Calculated properties

crystal, space group, functional, result
LaPd2BiSb, P4/nmm, r2SCAN meta-GGA, electric field gradient V_zz at La 3.33 ×10²¹ V/m²; EFG asymmetry (La) 0.00; La NQCC (absolute value) 16.6 MHz; La NQR frequency ν_NQR (highest line) 3.56 MHz; electric field gradient V_zz at Bi -38.6 ×10²¹ V/m²; EFG asymmetry (Bi) 0.00
Li₄MnPtO₆, #5, r2SCAN+U, electric field gradient V_zz at Mn -0.56 ×10²¹ V/m²; EFG asymmetry (Mn) 0.96; Mn NQCC (absolute value) 4.43 MHz; Mn NQR frequency ν_NQR (highest line) 1.18 MHz
HfSnTe₃, #62, r2SCAN+rVV10, electric field gradient V_zz at Hf -7.84 ×10²¹ V/m²; EFG asymmetry (Hf) 0.29; Hf NQCC (absolute value) 639 MHz; Hf NQR frequency ν_NQR (highest line) 136 MHz; electric field gradient V_zz at Sn -7.75 ×10²¹ V/m²; EFG asymmetry (Sn) 0.63
RaWF6, C2/m, r2SCAN+U, electric field gradient V_zz at Ra -15.1 ×10²¹ V/m²; EFG asymmetry (Ra) 0.85; electric field gradient V_zz at W -25.9 ×10²¹ V/m²; EFG asymmetry (W) 0.27
TiTa₂W₂Mo₄, #12, r2SCAN meta-GGA, electric field gradient V_zz at Ti 0.28 ×10²¹ V/m²; EFG asymmetry (Ti) 0.39; Ti NQCC (absolute value) 1.68 MHz; Ti NQR frequency ν_NQR (highest line) 0.354 MHz; electric field gradient V_zz at Ta -3.52 ×10²¹ V/m²; EFG asymmetry (Ta) 0.53
Mg₃₀CdZnO₃₂, #123, r2SCAN meta-GGA, electric field gradient V_zz at Cd 0.154 ×10²¹ V/m²; EFG asymmetry (Cd) 0.00; electric field gradient V_zz at Zn 0.87 ×10²¹ V/m²; EFG asymmetry (Zn) 0.00; Zn NQCC (absolute value) 2.57 MHz; Zn NQR frequency ν_NQR (highest line) 0.771 MHz
PaRuB₄, #65, r2SCAN meta-GGA, electric field gradient V_zz at Ru -1.46 ×10²¹ V/m²; EFG asymmetry (Ru) 0.59; Ru NQCC (absolute value) 16.2 MHz; Ru NQR frequency ν_NQR (highest line) 4.60 MHz
orthorhombic potassium tetrathioantimonate, -, r2SCAN+rVV10, electric field gradient V_zz at Sb 1.16 ×10²¹ V/m²; EFG asymmetry (Sb) 0.90; Sb NQCC (absolute value) 15.2 MHz; Sb NQR frequency ν_NQR (highest line) 4.09 MHz
CaMg₂Rh₂, #127, r2SCAN meta-GGA, electric field gradient V_zz at Ca 4.38 ×10²¹ V/m²; EFG asymmetry (Ca) 0.00; Ca NQCC (absolute value) 4.32 MHz; Ca NQR frequency ν_NQR (highest line) 0.925 MHz; electric field gradient V_zz at Mg 0.86 ×10²¹ V/m²; EFG asymmetry (Mg) 0.72
LaRu2RhB2, Cmmm, r2SCAN meta-GGA, electric field gradient V_zz at La 38.5 ×10²¹ V/m²; EFG asymmetry (La) 0.20; La NQCC (absolute value) 192 MHz; La NQR frequency ν_NQR (highest line) 40.9 MHz; electric field gradient V_zz at Ru 6.84 ×10²¹ V/m²; EFG asymmetry (Ru) 0.45
Ba₂FeSbS₅, #62, r2SCAN+rVV10, electric field gradient V_zz at Ba -2.04 ×10²¹ V/m²; EFG asymmetry (Ba) 0.82; Ba NQCC (absolute value) 11.6 MHz; Ba NQR frequency ν_NQR (highest line) 6.44 MHz; electric field gradient V_zz at Fe 3.63 ×10²¹ V/m²; EFG asymmetry (Fe) 0.84
NiCu, #62, r2SCAN meta-GGA, electric field gradient V_zz at Ni -1.41 ×10²¹ V/m²; EFG asymmetry (Ni) 0.58; Ni NQCC (absolute value) 5.51 MHz; Ni NQR frequency ν_NQR (highest line) 2.91 MHz; electric field gradient V_zz at Cu 0.58 ×10²¹ V/m²; EFG asymmetry (Cu) 0.61
BaMg6In2, P4/mmm, r2SCAN meta-GGA, electric field gradient V_zz at Ba 3.58 ×10²¹ V/m²; EFG asymmetry (Ba) 0.00; Ba NQCC (absolute value) 20.4 MHz; Ba NQR frequency ν_NQR (highest line) 10.2 MHz; electric field gradient V_zz at In 7.30 ×10²¹ V/m²; EFG asymmetry (In) 0.00
chalcopyrite copper aluminium disulphide, -, r2SCAN meta-GGA, electric field gradient V_zz at Cu 0.89 ×10²¹ V/m²; EFG asymmetry (Cu) 0.00; Cu NQCC (absolute value) 4.71 MHz; Cu NQR frequency ν_NQR (highest line) 2.36 MHz; electric field gradient V_zz at Al -0.24 ×10²¹ V/m²; EFG asymmetry (Al) 0.00
Sr₂GaBiSb, #59, r2SCAN+rVV10, electric field gradient V_zz at Sr 0.82 ×10²¹ V/m²; EFG asymmetry (Sr) 0.43; Sr NQCC (absolute value) 6.02 MHz; Sr NQR frequency ν_NQR (highest line) 0.988 MHz; electric field gradient V_zz at Ga 8.38 ×10²¹ V/m²; EFG asymmetry (Ga) 0.82
BaCe₂NpN₅, #71, r2SCAN meta-GGA, electric field gradient V_zz at Ba 12.6 ×10²¹ V/m²; EFG asymmetry (Ba) 0.28; Ba NQCC (absolute value) 71.9 MHz; Ba NQR frequency ν_NQR (highest line) 36.4 MHz